crystal & symmetry & system & functional & remark & result \\
\hline
indium zinc oxide (amorphous, 2 In per 1 Zn) & - & In atom (bonded to 5 O; 2.55 Å from the defect) at interstitial H (charge +1; as a hydroxyl; nearest metals Zn at 2.5 Å, In at 2.6 Å, In at 2.6 Å, Zn at 2.7 Å and In at 2.8 Å) & r2SCAN & such values missed their lab check, which had only other elements; a learned potential made the glass & ¹¹⁵In nuclear quadrupole coupling constant (C_Q) -145 MHz; quadrupole asymmetry parameter η 0.71 \\
two-layer heterojunction with WS$_{2}$ above and polar α-In$_{2}$Se$_{3}$ below & - & √7×√7 on 2×2 cells, rotated by 19°, the polar layer strained to fit, the polar layer's dipole towards WS2, which lies on its fourfold side & r2SCAN+rVV10 & not checked against measurements & conduction band discontinuity, E$_{c}$(WS$_{2}$) − E$_{c}$(polar layer) 0.552 eV; E$_{CB}$ of WS$_{2}$ on the vacuum scale (zero in the vacuum beneath the polar layer) -5.260 eV \\
Ni(CH$_{2}$CHCH$_{2}$) on Si-terminated NiSi$_{2}$(111) with 7.8 preadsorbed Si atoms per nm² & - & 1.15 nm² cell & r2SCAN+rVV10//rev-vdW-DF2 & the same calculation in rev-vdW-DF2 missed its lab check on clean surfaces; the surface itself rearranges & E$_{form}$ (ref. Ni(s), CH$_{4}$(g), H$_{2}$(g)) 1.92 eV; ΔE$_{ads}$ relative to the clean surface (positive = weaker adsorption) 0.10 eV \\
NTa & Fm$\bar{3}$m, No. 225 & freestanding 0.66-nm-thick (100)-oriented thin film, 3 atomic layers, 300 K, current along [011] & r2SCAN & not checked against measurements & width-normalized ballistic conductance at ΔE$_{F}$ = -0.2 eV 12.9 G₀/nm; width-normalized ballistic conductance at ΔE$_{F}$ = -0.1 eV 14.4 G₀/nm; width-normalized ballistic conductance at ΔE$_{F}$ = +0.1 eV 14.6 G₀/nm; width-normalized ballistic conductance at ΔE$_{F}$ = +0.2 eV 13.9 G₀/nm \\
bond scission step Si(CH$_{3}$)$_{3}$(OC(CH$_{3}$)(CHC(CH$_{3}$)(O)))(ad) → Si(CH$_{3}$)$_{2}$(OC(CH$_{3}$)(CHC(CH$_{3}$)(O)))(ad) + CH$_{3}$(ad) at the (111) face of Ni & - & - & rev-vdW-DF2 & - & breaking Si-C bond distance at the TS 2.05 Å; rigid-slab imaginary frequency at the first-order saddle point, given as a positive number 141 cm-1; q$_{ads}$(TS), net Bader charge -0.58 e; zero-point energy contribution to the forward activation barrier -0.05 eV \\
bixbyite In$_{2}$O$_{3}$ & - & Mg$_{\mathrm{In}}$ center, on the In site with 6 O neighbours at a mean 2.19 Å, net spin 2 μB at charge +1 and 1 μB at charge 0 & DD-r2SCAN + one-dimensional multiphonon theory with HSE06 coupling & the same atoms are lower as another defect; the host also self-traps holes; from an extrapolated curve; near or past the s-wave limit, so it only shows fast capture; such values missed their lab check badly, and real capture can be far faster & hole-capture cross section of the 0 charge state at 300 K, direct multiphonon process 3.7e-14 cm² \\
reaction Ru(cymene)(chd)* + O* → Ru(cyclo[C(CH(CH3)2)CHCHC(CH2)CHCH])(chd)* + OH* on Ru(0001) precovered with 7.5 O per nm² & - & 1.59 nm² cell, chd: 1,3-cyclohexadiene, cymene: p-cymene & harmonic transition-state theory on optB88-vdW//rev-vdW-DF2 & the same calculation in rev-vdW-DF2 missed its lab check on clean surfaces' barriers; includes a transfer of charge that depends on the cell, and is probably overstated; may be too fast, as any rise to the separated fragments isn't counted & log10 k$_{fwd}$ (s⁻¹ per site, unit coverages) at 200 °C -3.1; log10 k$_{fwd}$ (s⁻¹ per site, unit coverages) at 300 °C -0.4; log10 k$_{fwd}$ (s⁻¹ per site, unit coverages) at 400 °C 1.5 \\
H_i near the a-SiO$_{2}$/1L-MoS$_{2}$ interface & - & 0.4 Å into the monolayer MoS2 from interface 1, bonded to 1 O at charge +1, bonded to 1 S at charge -1 & TASK & one site in one model; the same calculation in HSE06 missed its lab check & ε(0/-1) − E$_{VBM}$ (monolayer MoS$_{2}$) 1.68 eV \\
SiH3SiH2SiH2 adsorbed on Ni-terminated δ-Ni2Si(100) (axes b < a < c) precovered with 22.9 Ni per nm² & - & 1.05 nm² cell & RPBE//rev-vdW-DF2 & the same calculation in rev-vdW-DF2 missed its lab check on clean surfaces & formation energy with SiH$_{4}$(g) and H$_{2}$(g) as reference states -1.77 eV \\
gaseous RhCp(CO)(NCMe) & - & name: (acetonitrile)(carbonyl)(cyclopentadienyl)rhodium & B2GP-PLYP-D3(BJ)//ωB97X-D3(BJ) & not checked against measurements; spin-contaminated & vertical detachment energy of the rearranged negative ion 2.36 eV \\
one-layer-thick 2D WSe$_{2}$ & - & one impact of a neutral 15 eV Ar atom, incident along the normal, on a line that passes 0.51 Å from Se at the top and 1.48 Å from W 1.7 Å below the top, slab at 0 K, depths below the host's highest atom, negative above it & r2SCAN molecular dynamics & one trajectory, not a mean & depth coordinate of the projectile at time 1.3 fs -3.84 Å; depth coordinate of the projectile at time 8.9 fs -3.19 Å; depth coordinate of the projectile at time 16.6 fs -2.54 Å; depth coordinate of the projectile at time 24.9 fs -1.90 Å; depth coordinate of the projectile at time 31.3 fs -1.55 Å; depth coordinate of the projectile at time 40.8 fs -1.42 Å \\
MFM capacitor at V = 0 (film: Pca21 Hf$_{0.5}$Zr$_{0.5}$O$_{2}$ (111), both electrodes: Ru (0001)) & - & 6 cation planes thick, ordered alloy, hcp Ru strained to fit the film, abrupt single-domain model, polarization counted from cubic fluorite, with Nb in place of the metal of the electrode's first plane at its top interface, at the bottom electrode & RPBE on r2SCAN+rVV10 geometries & the same calculation in r2SCAN+rVV10 missed its lab check; includes any change in the interface's bonding & switching-induced shift of the electron injection barrier (P away from minus toward the electrode) -0.22 eV \\
indium zinc oxide (amorphous, 1 In per 5 Zn) & - & O atom (bonded to 3 Zn; to 4 Zn without the defect; 2.52 Å from the defect) at an O vacancy (charge +2; the missing O was bonded to 1 In and 2 Zn; nearest metals In at 2.1 Å, Zn at 2.3 Å, Zn at 2.4 Å, Zn at 3.1 Å and Zn at 3.1 Å) & r2SCAN & not checked against measurements; a learned potential made the glass; without the cell's charged background, about 0.2 eV higher per unit of positive charge; with the core hole its sign may differ & initial-state O 1s core-level binding energy shift relative to the O average in the defect-free film -0.65 eV; defect-induced initial-state shift in the O 1s binding energy of the same atom -0.33 eV \\
crystalline InAlP$_{2}$ (P-4m2) with 3.4×10²⁰ cm⁻³ of Mg impurities at 3.12% Al-site occupancy & - & ordered alloy, periodic array of neutral dopants, at the undoped r2SCAN lattice, no spin-orbit coupling & TASK on r2SCAN geometries & the same calculation in HSE06 missed its lab check & hole optical effective mass 0.601 m0; unscreened plasma frequency 0.883 eV \\
amorphous In-Ga-Zn oxide (In:Ga:Zn = 1:4:1) & - & Ga atom (bonded to 4 O at 1.83 to 1.87 Å) (the highest in coupling of 3 such), defect-free, quenched sample 6 & LAK on r2SCAN geometries & such values missed their lab check; a learned potential made the glass; the sign means little, as η is near 1 & NQCC C_Q for Ga-71 8.9 MHz \\
the aqueous cleavage of the Si-Si bond of SiH(SiH3)2-SiH3 (a cluster model of silicon) by water & - & 1 further explicit water, in pure water, direct path with no adduct & ωB97M-V/C-PCM//B3LYP-D4 & this method missed its lab check & reactant-complex free energy at 25 °C, referenced to the free reactants 25.4 kJ mol⁻¹; product-complex free energy at 25 °C, referenced to the free reactants -30.2 kJ mol⁻¹ \\
the reaction Ir(Me-amd)(CO)2* → Ir(CH3NC(CH3)NCH2)(CO)2* + H* on Ir(111) precovered with 23.0 B per nm² & - & 1.61 nm² cell, Me-amd: N,N'-dimethylacetamidinate & rev-vdW-DF2 & this method missed its lab check on clean surfaces' barriers; the surface itself rearranges; the layer rearranges into a lower form than its reference; the search may have missed a lower arrangement of the layer; it binds differently on the clean surface & ΔE$_{TS}$ relative to the clean surface (gas-phase reference for both) 0.97 eV \\
clean InP(110) surface with an adsorbed Mg_6 cluster & - & lowest form found, unreacted with the surface & r2SCAN+rVV10 & this method missed its lab check; the intact adatom is only metastable; a larger cell may hold a lower, longer shape; the flat form isn't level & E$_{b}$/n relative to isolated adatoms (positive = attractive) -0.01 eV; detachment energy of one atom to an isolated adatom 0.13 eV \\
inverse spinel O$_{4}$SnZn$_{2}$ & P4$_{1}$22, No. 91 & As$_{\mathrm{O}}$ center, on the 8d site with 3 Zn + 1 Sn neighbours at a mean 2.04 Å & r2SCAN & this charge state isn't settled & arsenic Bader net charge at a total defect charge of +1 -0.08 e \\
perovskite BaTiO$_{3}$:C (1 C_Ti per 8 f.u.) & - & stress-free, space group R3m & r2SCAN+rVV10 & not checked against measurements; functionals give different forms of the perovskite cell & mean distance between barium and its coordinating neighbours 2.837 Å; shortest Ba–X bond (X = any bonded atom) 2.667 Å; ECN of Ba 11.7; maximum displacement d$_{max}$ of Ba from its ideal site 0.34 Å; mean distance between titanium and its coordinating neighbours 1.924 Å; shortest Ti–X bond (X = any bonded atom) 1.716 Å \\
aqueous species Cr(NO$_{3}$)(OH)(H$_{2}$O)$_{4}$⁺ & - & octahedral, quartet, ligand bound by 1 O; ligand, in any protonation state: nitrate & ωB97M-V/SMD//B3LYP-D4 with 12 explicit outer waters & - & total IAO charge on the outer water molecules 0.39 e \\
CMo$_{2}$ & Pbcn, No. 60 & interstitial F diffusion, in the fastest direction, along [001], under 1 bar of F2, as if the solution stayed dilute and no compound formed & r2SCAN + harmonic transition-state theory & not checked against measurements & log10 permeability in atoms/(m·s) at 100 °C 7.1; log10 permeability in atoms/(m·s) at 400 °C 11.8; log10 permeability in atoms/(m·s) at 800 °C 14.0 \\
HfS$_{2}$ in space group P-3m1 doped to 6.2×10²⁰ cm⁻³ with V on the Hf sublattice (4.17% of sites) & - & bulk layered crystal, periodic array of neutral dopants, at the undoped r2SCAN+rVV10 lattice, no spin-orbit coupling & LAK on r2SCAN+rVV10 geometries & not checked against measurements & band centre of the majority-spin V d states in the conduction band above the VBM 2.49 eV; bottom of the majority-spin V d level in the conduction band, above the valence band edge 2.40 eV; E$_{top}$ − E$_{VBM}$ of the majority-spin V d resonance in the conduction band 2.59 eV; occupancy of the majority-spin V d-like state in the CB 0.0 %; V character of the majority spin V d-derived conduction-band level 34 % \\
reaction TiCpCl3* → TiCpCl2* + Cl* on Si-terminated C54-TiSi2(111) precovered with 8.8 Cl per nm² & - & 1.36 nm² cell & harmonic transition-state theory on RPBE//rev-vdW-DF2 & the layer has a lower arrangement that the search missed; the surface itself rearranges; counts from the reactant's rearranged layer; the top may be too high, as its layer is in a higher form than the reactant's; the search may have missed a lower arrangement of the layer; may include a further rebuilding of the surface; no saddle, and the path may rise further; may be too fast, as any rise to the separated fragments isn't counted & log10 of the reactive sticking probability at 300 °C, assuming no blocking by the layer -35.9 \\